Calculated properties

TaCr$_{2}$O$_{6}$ [Pbcn, No. 60] by r2SCAN+U+rVV10 => energy of formation -2.6 eV/atom